According to r2SCAN+D3(BJ), Sb substituting for Se (SbSe) (site 4 of 4) in Be1 Se4 Zn3 (R3m, No. 160) (1 in 16) has a substitution energy of 2.93 eV.
According to r²SCAN, Se substituting for Te (6-fold site) in K2Te3 (Pnma) (1 in 24) has a substitution energy of 0.06 eV.
At the MACE-MPA-0 (machine-learned potential) level, Hf substituting for Sc (HfSc) (site 2 of 3) in ordered YSc1.5Al0.5N3 (C2, No. 5) (1 in 9) shows a substitution energy of -0.63 eV.
At the r2SCAN+D3(BJ)-ATM level, Br substituting for Te (BrTe) in Ru1 Te2 Zr6 (P31m, No. 157) (1 in 6) shows a substitution energy of 1.45 eV.
According to PET-OMat-S (machine-learned potential), Nb substituting for Sn (NbSn) in O6 Sn1 Sr1 Te1 (P312, No. 149) (1 in 6) has a substitution energy of -2.94 eV.
At the PET-OMat-S (machine-learned potential) level, Cl substituting for N (ClN) (3-fold site) in Ba1 Hf3 N4 (P63/mmc, No. 194) (1 in 24) shows a substitution energy of 1.60 eV.
At the MS0 level, Co substituting for W (CoW) in δ-WN (1 in 18) (remark: doubtful: it includes the strain energy of another functional's geometry) shows a substitution energy of -1.42 eV.
According to r²SCAN, Ti substituting for Fe in FeVO4 (Pnc2) (1 in 4) (remark: not the ground state; doubtful) has a substitution energy of -5.04 eV.
At the GGA-PBEsol level, Se substituting for Te in AgAl3As2Te2 (P-4m2) (1 in 8) shows a substitution energy of -0.58 eV.
At the LDA level, Sc substituting for U in UAl2 (Fd-3m) (1 in 8) (remark: doubtful: it includes the strain energy of another functional's geometry) shows a substitution energy of -1.13 eV.
At the r²SCAN level, Pb substituting for Al (PbAl) (site 5 of 5) in Ag3 Al5 (P4mm, No. 99) (1 in 20) shows a substitution energy of 1.48 eV.
According to r²SCAN, Mn substituting for Fe (MnFe) in Fe1 Ni1 Pt2 (P4mm, No. 99) (1 in 8) (remark: doubtful: the cells may differ in a second way, such as a distortion that only some of them made, so their differences needn't come from the stated change) has a substitution energy of -0.46 eV.
According to HSE06, Na substituting for In (NaIn) (site 2 of 3) in In2 Pt3 (P63/mmc, No. 194) (1 in 16) (remark: doubtful) has a substitution energy of 1.92 eV.
According to r2SCAN+D3(BJ)-ATM+SOC, Si substituting for Bi (SiBi) in Bi1 F1 Sr1 Zn1 (P4/nmm, No. 129) (1 in 8) has a substitution energy of 0.16 eV.
According to LDA, Bi substituting for S (BiS) in metacinnabar (HgS) (1 in 16) (remark: doubtful: it includes the strain energy of another functional's geometry) has a substitution energy of 1.81 eV.
At the r²SCAN level, Te substituting for Sb (next to 4 Ga) in Ga2AlSb3 (P31m) (1 in 18) (remark: doubtful) shows a substitution energy of 0.36 eV.
At the r²SCAN level, Br substituting for S (BrS) in ordered Sc2AsSe0.5S0.5 (P2/m, No. 10) (1 in 4) shows a substitution energy of 1.78 eV.
According to HSE06, Hf substituting for Zr (HfZr) (site 2 of 2) in Mo1 N2 Zr1 (R-3, No. 148) (1 in 12) has a substitution energy of 0.00 eV.
At the HSE06 level, Hf substituting for La (HfLa) (site 1 of 2) in La6 Pt1 Se5 (C2/m, No. 12) (1 in 18) shows a substitution energy of 2.58 eV.
According to r2SCAN+rVV10, As substituting for Sn (AsSn) in Pt2 Sn2 Zn3 (P63/mmc, No. 194) (1 in 12) has a substitution energy of 0.55 eV.
At the r2SCAN+rVV10 level, O substituting for N (ON) (site 3 of 4) in Hf1 N6 Ti5 (P4/mmm, No. 123) (1 in 24) shows a substitution energy of -1.72 eV.
According to r2SCAN+D3(BJ), Bi substituting for Te (BiTe) in Ag1 Ga1 S1 Te1 (I212121, No. 24) (1 in 8) has a substitution energy of 1.54 eV.
At the GGA-PBEsol level, O substituting for S (OS) in Cu3 Nb1 S2 Te2 (Cmm2, No. 35) (1 in 8) shows a substitution energy of -0.71 eV.
According to revTPSS, S substituting for As in InAl3AsSb3 (P1) (1 in 4) (remark: doubtful: it includes the strain energy of another functional's geometry) has a substitution energy of 0.27 eV.